- C₁₀H₁₅LiO₂S [P1̄]: r²SCAN+SOC valence-band spin-splitting energy 0.00 meV, α (VB spin splitting) 0.00 eV Å, CB spin splitting 0.00 meV, linear spin-splitting coefficient of the conduction band 0.00 eV Å
- Ca4CrN4 [Pnma]: r²SCAN+SOC valence-band spin-splitting energy 0.00 meV, α (VB spin splitting) 0.00 eV Å, CB spin splitting 0.00 meV, linear spin-splitting coefficient of the conduction band 0.00 eV Å
- IrPtCuS₄ [Imma]: r²SCAN+SOC valence-band spin-splitting energy 0.00 meV, α (VB spin splitting) 0.00 eV Å, CB spin splitting 0.00 meV, linear spin-splitting coefficient of the conduction band 0.00 eV Å
- ZrPbBr₆ [C2/m]: r²SCAN+SOC valence-band spin-splitting energy 0.00 meV, α (VB spin splitting) 0.00 eV Å, CB spin splitting 0.00 meV, linear spin-splitting coefficient of the conduction band 0.00 eV Å
- CsRhS₂O₈ [P3̄]: r²SCAN+SOC valence-band spin-splitting energy 0.00 meV, α (VB spin splitting) 0.00 eV Å, CB spin splitting 0.00 meV, linear spin-splitting coefficient of the conduction band 0.00 eV Å
- PbSb2O6 [P-31m]: r²SCAN+SOC valence-band spin-splitting energy 0.00 meV, α (VB spin splitting) 0.00 eV Å, CB spin splitting 0.00 meV, linear spin-splitting coefficient of the conduction band 0.00 eV Å
- RbHg2ScF8 [P-1]: r²SCAN+SOC valence-band spin-splitting energy 0.00 meV, α (VB spin splitting) 0.00 eV Å, CB spin splitting 0.00 meV, linear spin-splitting coefficient of the conduction band 0.00 eV Å
- NaBe4SbO7 [P63mc]: r²SCAN+SOC valence-band spin-splitting energy 0.00 meV, CB spin splitting 0.00 meV
- CuSr₂NSe [P4/mmm]: r²SCAN+SOC valence-band spin-splitting energy 0.00 meV, α (VB spin splitting) 0.00 eV Å, CB spin splitting 0.00 meV, linear spin-splitting coefficient of the conduction band 0.00 eV Å
- TaCuBaSe₄ [P2₁/m]: r²SCAN+SOC valence-band spin-splitting energy 0.00 meV, α (VB spin splitting) 0.00 eV Å, CB spin splitting 0.00 meV, linear spin-splitting coefficient of the conduction band 0.00 eV Å
- Ca₃Li₂Br₈ [Cmce]: r²SCAN+SOC valence-band spin-splitting energy 0.00 meV, α (VB spin splitting) 0.00 eV Å, CB spin splitting 0.00 meV, linear spin-splitting coefficient of the conduction band 0.00 eV Å
- ZnCu₂O₄ [Pbcm]: r²SCAN+SOC valence-band spin-splitting energy 0.00 meV, α (VB spin splitting) 0.00 eV Å, CB spin splitting 0.00 meV, linear spin-splitting coefficient of the conduction band 0.00 eV Å
- Hf₂I₃Br₃ [P6̄2m]: r²SCAN+SOC valence-band spin-splitting energy 0.00 meV, α (VB spin splitting) 0.07 eV Å, CB spin splitting 7 meV, linear spin-splitting coefficient of the conduction band 0.09 eV Å
- strontium fluorapatite [P6₃/m]: r²SCAN+SOC valence-band spin-splitting energy 0.00 meV, α (VB spin splitting) 0.00 eV Å, CB spin splitting 0.00 meV, linear spin-splitting coefficient of the conduction band 0.00 eV Å
- Cu₂BaCs₂H₆ [C2/m]: r²SCAN+SOC valence-band spin-splitting energy 0.00 meV, α (VB spin splitting) 0.00 eV Å, CB spin splitting 0.00 meV, linear spin-splitting coefficient of the conduction band 0.00 eV Å
- C₂₄H₁₄O₄ [P1̄]: r²SCAN+SOC valence-band spin-splitting energy 0.00 meV, α (VB spin splitting) 0.00 eV Å, CB spin splitting 0.00 meV, linear spin-splitting coefficient of the conduction band 0.00 eV Å
- Sr₆Te₅ [C2/m]: r²SCAN+SOC valence-band spin-splitting energy 0.00 meV, α (VB spin splitting) 0.00 eV Å, CB spin splitting 0.00 meV, linear spin-splitting coefficient of the conduction band 0.00 eV Å
- GaInCu₂S₄ [I4̄2m]: r²SCAN+SOC valence-band spin-splitting energy 0.00 meV, α (VB spin splitting) 0.09 eV Å, CB spin splitting 0.00 meV, linear spin-splitting coefficient of the conduction band 0.14 eV Å
- Be₂Tl₃NaCl₈ [P3̄m1]: r²SCAN+SOC valence-band spin-splitting energy 0.00 meV, α (VB spin splitting) 0.00 eV Å, CB spin splitting 0.00 meV, linear spin-splitting coefficient of the conduction band 0.00 eV Å
- NaScNbP₃O₁₂ [R3c]: r²SCAN+SOC valence-band spin-splitting energy 0.00 meV, CB spin splitting 2 meV
- MoTh₃N₆ [Cmc2₁]: r²SCAN+SOC valence-band spin-splitting energy 36 meV, CB spin splitting 0.00 meV
- Rb₃AsO₃ [P2₁3]: r²SCAN+SOC valence-band spin-splitting energy 0.00 meV, CB spin splitting 8 meV
- Ba2GaAsTe5 [Cmc21]: r²SCAN+SOC valence-band spin-splitting energy 93 meV, CB spin splitting 27 meV, linear spin-splitting coefficient of the conduction band 0.74 eV Å
- C8H8Cl4N4Pt [Cmce]: r²SCAN+SOC valence-band spin-splitting energy 0.00 meV, α (VB spin splitting) 0.00 eV Å, CB spin splitting 0.00 meV, linear spin-splitting coefficient of the conduction band 0.00 eV Å